Simulation summary

When a pair made of H at an interstitial site and Ca on the Hf site (H_i–Ca_Hf) in monoclinic HfO2 (P21/c) (charge 0, spin 1/2, about C1 symmetry, nucleus: H with 1 O at 0.99 Å, 1 Ca at 2.18 Å and 1 Hf at 2.43 Å, part of the defect, 2.99 Å from the atom with the most spin) is calculated with r2SCAN on HSE06 geometries (remark: this charge is never the stable one), the ¹H Fermi contact coupling is -0.60 MHz, the T(¹H) (A∥ = A_iso + 2T) is 1.92 MHz and the spin density integrated over the atom's Voronoi cell is 0.000 electrons.